Calculated properties

DFT-PBEsol run on V₅Pt₄Ni (P4/mmm, tetragonal) finished: minimum optical phonon frequency ω_min at the Γ point (imaginary modes negative) = 52.21 1/cm
PET-OMat-S (machine-learned potential) run on CrRh₈ (I4/mmm, tetragonal) finished: minimum optical phonon frequency ω_min at the Γ point (imaginary modes negative) = 131.2 1/cm
PET-OMAD-S (machine-learned potential) run on MoPt2SiGe2 (Pmc21) finished: minimum optical phonon frequency ω_min at the Γ point (imaginary modes negative) = 72.31 1/cm
DFT-PBEsol run on LaNb₂Al₄ (I4/mmm, tetragonal) finished: minimum optical phonon frequency ω_min at the Γ point (imaginary modes negative) = 110.5 1/cm